First-principles data

SrAu2S2 (I41/amd) was studied in r2SCAN+rVV10, where its isochoric specific heat at 298 K equals 0.214 J/(g K).